- amorphous SiO2 with 4.1 OH per nm², carrying the product of O-H* + Ru(PhEt)(Et-chd) → O-Ru(PhEt)(Et-chd·H)*, reaction Ru(PhEt)(Et-chd·H)* + H2 → RuH(PhEt)* + Et-chd·H2, 1.45 nm² cell, gas at 10 Pa: transition-state theory on rev-vdW-DF2//r2SCAN+rVV10 (remark: not checked against measurements; a higher saddle may lie on the way; a lower path may exist; one patch of a glass that a learned potential made; the precursor's own reaction is doubtful; the slab has a lower form) Arrhenius Ea of the reaction from the adsorbed state at 250 °C 0.84 eV, log10 k_fwd (k_fwd in s⁻¹, adsorbed reactant) at 250 °C 3.5, log10(k_−1/s⁻¹) for the reverse step at 250 °C 3.5, log10 of the reaction probability at 250 °C -9.7
- clean W(110), reaction HfCl4 → HfCl3* + Cl* at a full inhibitor layer of ethanol (bound by EtOH → C2H5O* + ½ H2; 6.7 per nm²), in-plane cell area 1.48 nm², pressure of the gas 10 Pa: transition-state theory on optB88-vdW//r2SCAN+rVV10 (remark: not checked against measurements; from a constrained structure, not a true saddle; includes a rearrangement of the surface; the inhibitors move aside, over an unknown barrier; the top may be a constrained point on the way into the layer; with estimated vibrations) Arrhenius Ea of the reaction from the adsorbed state at 250 °C 1.41 eV, log10 k_fwd (k_fwd in s⁻¹, adsorbed reactant) at 250 °C -1.4, log10 of the reaction probability at 250 °C -13.7